Simulation summary

hexagonal lanthana [P-3m1], lanthanum-site yttrium paired with oxygen-site nitrogen, charge -1, on the O site with 6 La at 2.73 Å, atom: N with 1 Y at 2.60 Å, 5 La at 2.64 to 2.79 Å and 6 O at 3.10 to 3.23 Å, part of the defect / PBEsol ΔSCF on r2SCAN geometries (remark: such values missed their lab check) / N 1s binding energy minus that of nitrogen substituting for oxygen in charge state -1: -0.09 eV
bare AlN(10-10), N atom (in C2H6N; bonded to H and 2 C, and to Al of the surface) of reacted Sn(NMe2)4 (split into C4H12N2Sn (on Al and N), C2H6N (on Al and N) and C2H6N (on Al)), coverage 0.59 per nm² / r2SCAN ΔSCF on r2SCAN+rVV10 geometries (remark: not checked against measurements; other products may be lower) / N 1s binding energy shift with respect to N bound to 2 C and one Sn in gas-phase TDMASn: 1.91 eV / initial-state contribution to the N 1s core-level shift relative to N bonded to 2 C and Sn in gas-phase Sn(NMe2)4: 2.63 eV / final-state effect in the N 1s core-level binding energy shift with respect to N coordinated to 2 C and Sn in gas-phase TDMASn: -0.72 eV
fluorinated m-HfO2(001) with 7.6 bridging F/nm², N atom (bonded to H and 2 Si) of intact adsorbed SiMe3(NHSiMe3), surface coverage 0.95 nm⁻² / PBEsol ΔSCF on r2SCAN+rVV10 geometries (remark: not checked against measurements; one of several forms of this termination; the surface is metastable, as it has a lower form) / N 1s core-level shift with respect to N with H and 2 Si neighbors in free SiMe3(NHSiMe3): -0.01 eV
bare Ge(100), with buckled dimers (p(2×2)), N atom (bonded to H and 2 Si, and to Ge of the surface) of intact adsorbed SiMe3(NHSiMe3), coverage 0.78 per nm² / r2SCAN ΔSCF on r2SCAN+rVV10 geometries (remark: not checked against measurements) / N 1s core-level shift with respect to N with H and 2 Si neighbors in free SiMe3(NHSiMe3): 0.68 eV / initial-state part of the N 1s shift (relative to N bonded to H and 2 Si in gaseous SiMe3(NHSiMe3)): 2.92 eV / final-state (screening) part of the N 1s shift (relative to N bonded to H and 2 Si in gaseous SiMe3(NHSiMe3)): -2.24 eV
(2×1)-reconstructed Si(100) surface with one Si–OH and one Si–H per dimer, all Si–OH on the same side of the row, N atom (in a molecule with no bond to the surface; bonded to 2 N; accepting an H bond from O) of intact adsorbed benzotriazole, surface coverage 0.85 nm⁻² / PBEsol ΔSCF on r2SCAN+rVV10 geometries (remark: not checked against measurements; the surface is metastable, as it has a lower form; less sure, as electrons probably drifted into a level that the hole pulls down) / core-level N 1s binding-energy shift (relative to N bonded to 2 N in gaseous benzotriazole): -0.35 eV
bare Mo(110) surface, N atom (in C8H20N2Si; bonded to 2 C and Si) of reacted SiH2(NEt2)2 (split into C8H21N2Si (on Mo) and H (on Mo)), surface coverage 0.65 nm⁻² / PBEsol ΔSCF on r2SCAN+rVV10 geometries (remark: not checked against measurements; other products may be lower) / core-level N 1s binding-energy shift (relative to N bonded to 2 C and Si in gaseous SiH2(NEt2)2, after adding the adsorbate-free surface's work function): -0.66 eV
pristine β-Si3N4(0001), N atom (in C6H17N2Si; bonded to 2 C and Si, and to Si of the surface; N-C 1.50 Å, N-Si 2.06 Å, N-surface Si 1.81 Å) of reacted SiMe2(NMe2)2 (split into C6H17N2Si (on N and Si) and H (on N)), surface coverage 0.67 nm⁻² / HSE06 ΔSCF on r2SCAN+rVV10 geometries (remark: not checked against measurements; the surface is metastable, as it has a lower form; other products may be lower) / N 1s core-level shift with respect to N bound to 2 C and Si in gaseous bis(dimethylamino)dimethylsilane: 2.15 eV
Al0.25Ga0.75N grown pseudomorphically on GaN(0001), N atom (bonded to 4 Ga at 1.98 to 2.15 Å and 1 Al at 2.21 Å; 4.9 Å from the defect's centre; 1.4 Å into the GaN from the interface at the Ga face (0001) of GaN) at an N vacancy (charge +3; 3.5 Å into the Al0.25Ga0.75N from the interface at the Ga face (0001) of GaN) in a stack / HSE06 ΔSCF (remark: atoms' shifts narrowly missed their lab check; one small model of the interface; the alloy is an ordered stand-in) / N 1s core-level shift relative to the same atom in the defect-free structure: 1.21 eV
amorphous SiO2 with 4.1 Si-CH3 groups/nm², N atom (in a molecule with no bond to the surface; bonded to 2 C and Hf; one of 3 alike) of intact adsorbed HfCp(NMe2)3, surface coverage 0.69 nm⁻² / r2SCAN ΔSCF on r2SCAN+rVV10 geometries (remark: not checked against measurements; one small patch, and a learned potential made the glass) / core-level shift of N 1s, referenced to N bonded to 2 C and Hf in isolated HfCp(NMe2)3, mean of 3 such atoms: -0.77 eV / N 1s ΔEi, initial-state part, relative to N bonded to 2 C and Hf in gaseous HfCp(NMe2)3, averaged over 3 such atoms: -0.08 eV / final-state effect in the N 1s core-level binding energy shift with respect to N coordinated to 2 C and Hf in gas-phase (C5H5)Hf(NMe2)3, averaged over 3 such atoms: -0.69 eV
amorphous InGaZnO4 with 6.9 OH per nm², N atom (bonded to H, C and Si, and to Ga of the surface) of intact adsorbed SiH2(NHtBu)2, coverage 0.43 per nm² / HSE06 ΔSCF on r2SCAN+rVV10 geometries (remark: not checked against measurements; one small patch, and a learned potential made the glass; the surface is metastable, as it has a lower form; a bond of the surface opens) / core-level N 1s binding-energy shift (relative to N bonded to H, C and Si in gaseous SiH2(NHtBu)2): 0.18 eV
Si0.5Ge0.5(100) surface with OH bound to the Si atom and H to the Ge atom of each dimer, on alternating sides of the row, N atom (bonded to 2 C and Hf, and to Si of the surface) of intact adsorbed Hf(NMe2)4, surface coverage 0.82 nm⁻² / HSE06 ΔSCF on r2SCAN+rVV10 geometries (remark: not checked against measurements; one random arrangement of the alloy; at best metastable, as a reacted form is lower) / N 1s CLS vs. the N site with one Hf and 2 C as bonded neighbours in gas-phase TDMAHf: 0.59 eV
SiO2 film on Si3N4, N atom (bonded to 3 Si at 1.66 to 1.84 Å; 2.8 Å from the defect's centre; 0.9 Å into the amorphous Si3N4 from the interface) at an O vacancy (charge -2; 0.4 Å into the amorphous SiO2 from the interface) in a stack / PBEsol ΔSCF on HSE06 geometries (remark: atoms' shifts narrowly missed their lab check; one small model of the interface; the carrier is trapped on other atoms nearby) / N 1s core-level shift relative to the same atom in the defect-free structure: -2.50 eV / N 1s core-level shift in the initial-state approximation, with respect to the same atom in the absence of the defect: -2.31 eV / final-state term of ΔEB(N 1s) relative to the same atom in the defect-free model: -0.19 eV
bare C54-TiSi2(001), N atom (bonded to 2 C and Hf, and to Ti of the surface; one of 2 alike) of intact adsorbed HfCp(NMe2)3, coverage 0.64 per nm² / RPBE ΔSCF on r2SCAN+rVV10 geometries (remark: not checked against measurements; the thin slab distorts; the surface is metastable, as it has a lower form; partly dissociated, with a bond stretched by over 18%; at best metastable, as a reacted form is lower) / core-level N 1s binding-energy shift (relative to N bonded to 2 C and Hf in gaseous HfCp(NMe2)3, a mean over 3 such atoms, after adding the adsorbate-free surface's work function): -0.60 eV
O-precovered Ru(0001) (0.25 ML, hcp sites, 2×2), N atom (bonded to 2 C and Hf; one of 2 alike) of intact adsorbed HfCp(NMe2)3, surface coverage 0.99 nm⁻² / RPBE ΔSCF on r2SCAN+rVV10 geometries (remark: not checked against measurements; the hole is probably overscreened in this small cell) / core-level N 1s binding-energy shift (relative to N bonded to 2 C and Hf in gaseous HfCp(NMe2)3, a mean over 3 such atoms, after adding the adsorbate-free surface's work function): -0.06 eV